{"formula": "ScRuAl", "sg": "I4mm", "xc": "r2SCAN", "shear modulus μ [GPa]": 79, "modulus of elasticity in tension [GPa]": 199}
{"formula": "tetragonal barium tin tetrafluoride", "xc": "r2SCAN+rVV10", "cell volume per atom [A^3/atom]": 17}